Calculated properties

Mg_Al in InGa₃Al₂P₆ (space group C222) (1 in 4) was studied in HSE06, where its computed largest spacing between adjacent energy levels near the Fermi level equals 2.118 eV and its computed energy of the lowest unoccupied state relative to the highest occupied state equals 0.000 eV.

Within r2SCAN, AuBi₂Sb (space group R3̄m) is found to have a volume of 28 Å³ per atom.

A (311) film of Li2O (about 14 Å thick, with Ag for the outermost Li) was studied in r2SCAN, where its E_vac − E_VBM equals 4.7 eV.

Within r2SCAN+rVV10, BaSrTl₄S₄ (space group P2/m) is found to have an aggregate shear-wave velocity VS of 1.589 km s⁻¹ and a θD^el of 169.5 K.

Within PBEsol, V_N⁰ in Ga₃NAs₂ (space group Pmm2) (24-atom cell, from the pure elements) is found to have a defect formation enthalpy ΔHf of 1.4 eV.

Within PBEsol+D3, a sheet of SnAs (space group R3m) (2 layers) is found to have an E_vac − E_VBM of 4.9 eV.

IrCo₄Ni₂ (space group R3m) was studied in PBEsol, where its volume equals 11 Å³ per atom.

The (10-10) surface of C14 TiCr2 (space group P63/mmc) (8.4 Å film) was studied in LDA, where its workfunction equals 3.9 eV.

Within HISS, W₂Co₃Ni₃ (space group R32) is found to have a N(E) within ~0.2 eV of EF of 0.302 states/eV per atom.

Mg7Sn (space group I4/mmm) was studied in vdW-DF-cx, where its N(E) within ~0.2 eV of EF equals 0.370 states/eV per atom.

Within PET-MAD-S 1.6 (machine-learned potential), a neutral Sr vacancy (next to 4 As, 2 P and 8 Pd) in Sr2Pd3AsP2 (space group Immm) (32-atom cell, from the pure elements) is found to have a defect formation enthalpy ΔHf of 3.8 eV.

Within HSEsol+SOC, a (001) film of RbNaMgO₂ (about 9 Å thick (on the ordered crystal's own axes), with Tl for the outermost Rb) is found to have an E_vac − E_VBM of 4.9 eV.